DFT results

| formula | symmetry | method | near-Fermi-level density of states (DOS, window half-width ≈ 0.2 eV) [states/eV per atom] | G_VRH [GPa] | Young's modulus (Voigt–Reuss–Hill average) [GPa] | elastic constant C11 [GPa] | elastic constant C12 [GPa] | elastic constant C44 [GPa] |
|---|---|---|---|---|---|---|---|---|
| V6CuNi | Pm-3, no. 200 | optB88-vdW | 1.451 | 87.99 | 229.7 | 363.2 | 113.3 | 69.38 |